{"compound": "Li3AuO", "space_group": "Pm-3m", "method": "SevenNet-0 (machine-learned potential)", "bulk elastic modulus [GPa]": 57}